Calculated properties

The recoil ejection of Hf from the surface of bare monoclinic HfO2(-111) (kick 25° from the outward normal at a random open azimuth to the Hf atom, which has 6 Hf-O bonds to the surface and lies 0.91 Å below the highest atom, 1.31 nm² cell at 0 K, one trajectory after a recoil of 28.91 eV, the departing fragment being the kicked atoms with any ligands that hung on them, less any that have broken away) was studied in r2SCAN molecular dynamics (remark: may be off, as the trajectory didn't conserve energy well), where its departing fragment's kinetic energy normal to the surface at 11.1 fs equals 21.85 eV, its departing fragment's kinetic energy normal to the surface at 21.53 fs equals 18.99 eV, its departing fragment's kinetic energy normal to the surface at 32.93 fs equals 15.98 eV, its departing fragment's kinetic energy normal to the surface at 44.68 fs equals 13.60 eV, its departing fragment's kinetic energy normal to the surface at 59.83 fs equals 11.38 eV and its departing fragment's kinetic energy normal to the surface at 74.12 fs equals 7.31 eV.